DFT results

rev-vdW-DF2 gives Cr(CO)$_6$ on clean Ru(0001) (coverage 0.99 × 10¹⁴ cm⁻², molecular state) (remark: at best metastable, as a reacted form is lower in r2SCAN+rVV10) a shortest bond from adsorbate Cr to surface Ru of 2.77 angstrom.
r2SCAN meta-GGA gives W on the Si site at the coincidence interface between tetragonal WSi$_2$(110) and N-terminated TiN(111) (4:9 surface-cell coincidence at 0.2° rotation, TiN strained by 1.2% and 0.4%, one antisite atom per 0.71 nm²) (remark: this method missed its lab check; an idealized interface, with no sites tried inside the TiN) a Rice–Wang ΔW$_{sep}$ per antisite atom (WSi$_2$ fracture surface, < 0 embrittling) of -0.91 eV and a change in W$_{sep}$ per unit area, antisite on the WSi$_2$ side after fracture of -0.21 J m-2.
one-shot HSE06 on r2SCAN+rVV10 orbitals and geometries predicts that a free-standing (110) film of 8 cation layers cut from polar orthorhombic (Pca21) Hf0.5Zr0.5O2 (polar axis c, Hf and Zr in alternate planes, with 1 HF taken up on each face per 37 Å² cell) (remark: not checked against measurements; sensitive to the arrangement of H) has an ionization potential change ΔI compared with the bare slab (bulk valence band top to vacuum level, both faces averaged) of 1.44 eV.
r2SCAN+rVV10 + harmonic transition-state theory on rescaled r2SCAN geometries and vibrations predicts that Cl migration by the interstitial mechanism in TiSi2 [Fddd] (at rest Cl takes a site of Si and pushes that atom out, with a the shortest axis and c the longest, in the fastest direction, along [001], under 1 bar of Cl2, as if the solution stayed dilute and no compound formed) (remark: not checked against measurements) has a log10 permeability in atoms/(m·s) at 100 °C of -44.4, a log10 permeability in atoms/(m·s) at 400 °C of -17.0 and a log10 permeability in atoms/(m·s) at 800 °C of -4.2.
rev-vdW-DF2 predicts that gaseous Ru(C5H4Me)(CO)2Cl (from the crystal with space group P21/c, 4 formula units per primitive cell) has a total dipole moment of 6.17 D, a harmonic frequency of the softest vibrational mode of 25 cm⁻¹, a mean r(Ru–Cl) of 2.390 angstrom and a mean r(Ru–C) of 2.150 angstrom.
r2SCAN+rVV10 gives monoclinic HfO$_2$, space group P21/c, doped with dysprosium (18.8% of cation sites) and containing 4.69% compensating oxygen vacancies (fully relaxed, single Hf$_{26}$Dy$_6$O$_{61}$ SQS) an average transverse effective charge Z*$_T$ of Dy of 3.89 e, an average transverse effective charge Z*$_T$ of Hf of 5.04 e and an average transverse effective charge Z*$_T$ of O of -2.53 e.
ωB97M-V//r2SCAN+rVV10 gives the reaction O-H* + Ru(EtCp)(dmpd) → O-Ru(EtCp)* + Hdmpd (Ru(EtCp)(dmpd) = (2,4-dimethylpentadienyl)(ethylcyclopentadienyl)ruthenium) on β-Si3N4(0001) with 6.0 OH and 6.0 NH per nm² (1.50 nm² cell) (remark: not checked against measurements; the slab has a lower form) an E(adsorbed products) − E(separated reactants) of -0.41 eV, a ΔE$_{rxn}$ (separated reactants → separated products) of 1.17 eV and a by-product desorption energy of 1.58 eV.
r2SCAN meta-GGA predicts that Ti on the Al site at the Σ5 (210)[001] symmetric tilt grain boundary of L1_2 Al$_3$Sc (segregant areal density 0.89 nm^-2) has a closest Ti-Al approach of 2.74 angstrom, a closest Ti-Sc approach of 2.94 angstrom and a grain boundary expansion relative to the clean boundary, measured along the boundary normal of 0.00 angstrom.
r2SCAN+rVV10 gives sphalerite-structure AlN:(Zn,Ti) with 16.7 at.% Zn and 16.7 at.% Ti relative to all cations (fully relaxed, single Al$_{32}$Zn$_8$Ti$_8$N$_{48}$ SQS) an effective coordination number of nitrogen of 3.9 and an average bond length of N of 1.912 angstrom.
B2GP-PLYP-D3(BJ)//ωB97X-D3(BJ) gives gaseous P(O)H (name: hydridooxophosphorus) (remark: not checked against measurements) an IP_vert of 10.42 eV, an adiabatic ionization energy of 10.32 eV, a vertical first electron affinity of 0.88 eV, an adiabatic electron affinity of 1.03 eV and a VDE of the anion of 1.08 eV.
HSE06+rVV10 on r2SCAN+rVV10 geometries gives one Co adatom on free-standing graphene with a H-saturated four-atom hole (one C and its three neighbours removed), one H per each of 6 edge atoms (remark: the same calculation in r2SCAN+rVV10 missed its lab check) a binding strength at the deepest site, measured from the isolated atom (positive if bound) of 1.56 eV, a relative energy of the permeation transition state (reference: isolated atom) of -0.57 eV, an energy change from an adatom on the pristine sheet to the most stable site of -1.28 eV and a transition-state energy for passing through the sheet, relative to an adatom on the pristine sheet of -0.29 eV.
r2SCAN ΔSCF on r2SCAN+rVV10 geometries predicts that an N atom (in C8H23HfN4; bonded to N, 2 C and Hf) of the adsorbed product of the step O-Hf(NEtMe)3* + Me2NNH2 → O-Hf(NEtMe)2(NHNMe2)* + HNEtMe (earlier: Hf(NEtMe)4 binds at O-H and loses NEtMe as HNEtMe) on α-cristobalite SiO2(101) with 4.9 single silanols per nm² (coverage 0.61 per nm²) (remark: its lab check passed, but had no case like this; the product may have lower forms) has a N 1s core-level binding energy (CLBE, from the surface's pre-adsorption vacuum level, aligned to one measured peak) of 405.81 eV.
LC-ωPBE-D3(BJ)/SMD//B3LYP-D4 predicts that the reaction of HCl with the Si native oxide cluster model Si(OSiH$_3$)$_3$-H in water, breaking the Si–H bond (3 additional explicit water molecules, 1 M preassociated etchant, direct pathway without adduct formation) (remark: this method missed its lab check) has a Gibbs free energy barrier at 25 °C (largest rise from the reactants or any preceding minimum) of 130.6 kJ/mol and a log10 of the per-bond transition state theory rate in s⁻¹ at 25 °C with 1 M preformed etchant complex of -10.1.
DFT-LDA predicts that tetragonal (P42/nmc) ZrO2 with Sr on 6.25% of the cation sites and compensating vacancies on 3.12% of the O sites, with the dopants filling adjacent cation planes in turn, normal to the polar phase's c axis (stress-free, Zr30Sr2O62 cell) (remark: not checked against measurements; the tetragonal cell is distorted, and is tetragonal only on average) has a shortest pseudocubic lattice parameter of 5.078 angstrom, a median of the three pseudocubic lattice parameters of 5.096 angstrom and a largest of the three pseudocubic cell lengths of 5.110 angstrom.
LAK on r2SCAN geometries predicts that an O atom (bonded to 1 In and 2 Ga at 1.86 to 2.33 Å) in InGaZnO$_4$ (amorphous) (no defects, quench #8) (remark: such values missed their lab check; a learned potential made the glass) has a nuclear quadrupole coupling constant C_Q of ¹⁷O of 5.90 MHz.
r2SCAN on HSE06 geometries predicts that a vacancy of Mg in MgO [Fm-3m] (charge 0, spin 1, about D4h symmetry, nucleus: Mg with 6 O at 2.01 to 2.23 Å, 2.23 Å from the atom with the most spin, mean of 2 alike) (remark: HSE06, which gave the structure, may spread the hole too far) has a ²⁵Mg nuclear quadrupole coupling constant of 4.59 MHz and a net spin within the atom's Voronoi cell of 0.005 electrons.
r2SCAN meta-GGA predicts that Sc-substituted AlN in the rocksalt structure (Sc cation-site fraction 12.5%) (fully relaxed, single Al$_{42}$Sc$_6$N$_{48}$ SQS) has an a of 4.109 angstrom.
r2SCAN-D4//ωB97X-D3(BJ) gives the gas-phase dissociation Mo(PH3) → Mo + PH3 (remark: not checked against measurements; a species has a lower, rearranged form) a bond dissociation energy D_0 of 0.20 eV.
r2SCAN meta-GGA predicts that an O atom (bonded to 3 Ga at 1.86 to 2.05 Å) in Ga$_2$O$_3$ (amorphous) (no defects, quench #3) (remark: such values missed their lab check; a learned potential made the glass) has a nuclear quadrupole coupling constant C_Q of ¹⁷O of 6.48 MHz and a quadrupolar asymmetry parameter η$_Q$ of 0.16.
r2SCAN+rVV10 gives wurtzite AlN with Lu on 8.33% of the cation sites (stress-free, one quasi-random Al44Lu4N48 cell) an average Born effective charge of Al perpendicular to the c axis of 2.56 e, an average cc component of the Born effective charge tensor of Al of 2.71 e, an average Born effective charge of Lu perpendicular to the c axis of 2.82 e, an average cc component of the Born effective charge tensor of Lu of 3.09 e, an average Born effective charge of N perpendicular to the c axis of -2.58 e and an average cc component of the Born effective charge tensor of N of -2.74 e.
B2GP-PLYP-D3(BJ)//ωB97X-D3(BJ) predicts that the gas-phase dissociation AlOI → AlO + I (remark: not checked against measurements) has a bond dissociation energy D_0 of 3.17 eV.
r2SCAN on r2SCAN+rVV10 geometries gives a free-standing HfO$_2$ slab (parent phase: tetragonal P42/nmc, orientation: (101), cation layers: 6) (indexed on a 3.6 × 3.6 × 5.2 Å cell, bare, doped with 2 N for O and 1 O vacancy per 45 Å² cell, dopants in the second cation layer) (remark: the same calculation in r2SCAN+rVV10 missed its lab check; the doped film is only metastable; the doped film is only metastable with the dopants in the middle) a seg. energy w.r.t. film centre (negative = favourable) of -0.551 eV per N.
rev-vdW-DF2 predicts that the band of the bend of CH bonded to two C and Hf (mixed with the rock of CH3 bonded to N; the 3rd highest in wavenumber of 6 such; 2 modes per cell) at the reacting site after the step Si-H* + HfCp(NMe2)3 → Si-Hf(C5H5)(NMe2)2* + HNMe2 on Si(100)-(2×1), with one H on each dimer atom (1.2 nm² cell) (remark: not checked against measurements; the product may have lower forms) has an IR intensity per cell with the field normal to the surface of 0.9 km/mol.
r2SCAN meta-GGA predicts that NiAl [Pm-3m] (in tension along [110], other stresses relaxed) (remark: past the first instability in r2SCAN) has a deformation energy ΔE at 10% strain in tension of 74.8 meV/atom, a deformation energy ΔE at 12.5% strain in tension of 112.1 meV/atom, a deformation energy ΔE at 15% strain in tension of 153.9 meV/atom, a deformation energy ΔE at 17.5% strain in tension of 199.2 meV/atom, a deformation energy ΔE at 20% strain in tension of 246.6 meV/atom and a deformation energy ΔE at 22.5% strain in tension of 294.6 meV/atom.